First-principles data

1. rhombohedral Ag₆GeF₁₂ in R-3, No. 148: r2SCAN meta-GGA density of electronic states at ε_F 0.41 per eV per atom
2. monoclinic calcium indium neptunium nitride Ca₃In₂NpN₆ in C2/m, No. 12: r2SCAN meta-GGA electron effective mass perpendicular to the bc plane 1.9 m_0, b-axis electron effective mass 2.1 m_0, electron effective mass along c 3.6 m_0
3. orthorhombic iron nickel boride Fe₃NiB₂ in Fmm2, No. 42: r²SCAN + SOC spin part of the magnetisation 1.59 T
4. trigonal rubidium terbium tin bromide RbTbSnBr₆ in P312, No. 149: r²SCAN+rVV10 energy separation between the two highest valence bands 1.10 eV
5. trigonal bismuth manganese protactinium oxide BiMnPaO₆ in P312, No. 149: r²SCAN+U in-plane (ab) hole effective mass 1.8 m_0, c-axis hole mass m_h,c 1.1 m_0
6. monoclinic silver zinc gallium telluride AgZnGaTe₃ in Cm, No. 8: r²SCAN+rVV10 elastic tensor component C11 86.1 GPa, elastic tensor component C12 29.1 GPa, elastic tensor component C13 36.2 GPa, elastic tensor component C22 77.3 GPa, elastic tensor component C23 38.3 GPa, elastic tensor component C33 78.4 GPa
7. monoclinic yttrium zirconate (Y₂Zr₂O₇) in P2₁, No. 4: HSE06 hybrid DFT calculated lowest direct bandgap 5.86 eV, calculated band gap including spin-orbit coupling 5.79 eV
8. Y2SiTe in R-3m: r²SCAN+rVV10 lightness in the CIE L*a*b* color space 66, a* coordinate in CIELAB color space 2, b* (CIELAB color) 3, CIELAB chroma C* 4
9. BaAg2MnS4 in I222: r2SCAN meta-GGA nearest-neighbour bond length d(Mn–S) 2.26 Å, nearest-neighbour bond length d(Ag–S) 2.48 Å, nearest-neighbour bond length d(Ba–S) 3.25 Å
10. Sn2P2S6 in Pc: r2SCAN meta-GGA mean Bader basin volume V_Bader of Sn 24.8 Å^3, mean Bader basin volume V_Bader of P 10.9 Å^3, mean Bader basin volume V_Bader of S 29.2 Å^3
11. HgCo(SCN)4 in I-4: r²SCAN shifted to the HSE06 gap ordinary-ray index of refraction at a wavelength of 589 nm 2.13, n_c(589 nm) 1.90
12. quadruple perovskite CeCu₃Fe₄O₁₂ in Im-3, No. 204: r²SCAN+U Fe 3d electron count per atom (filled states) 5.7, occupied Fe 3d band center relative to the Fermi level -6.28 eV, O 2p electron count per atom (filled states) 5.0, occupied O 2p band center relative to the Fermi level -3.85 eV
13. BaCoGa6 in P4/mmm: r2SCAN meta-GGA Ga 4p electron count per atom (filled states) 2.2, occupied Ga 4p band center relative to the Fermi level -3.40 eV
14. Ag2Cr2USe6 in C2/m: r2SCAN meta-GGA heat of formation -0.83 eV atom⁻¹
15. rhombohedral neodymium scandium oxide Nd₃ScO₆ in R-3, No. 148: r2SCAN meta-GGA atomic volume 15.7 A^3/atom
16. Sr2PtSn6 in P-3m1: r2SCAN meta-GGA mean Bader basin volume V_Bader of Sr 20.1 Å^3, mean Bader basin volume V_Bader of Pt 26.1 Å^3, mean Bader basin volume V_Bader of Sn 29.2 Å^3